{"compound": "WSSe", "space_group": "R3m", "system": "sheet, 3 layers", "method": "rSCAN", "remark": "doubtful", "ionization energy [eV]": 3.73}
{"compound": "Cd2HgTe3", "space_group": "I-4m2", "method": "DFT (PBEsol)", "lattice constant a [Å]": 4.617, "lattice constant c [Å]": 19.43}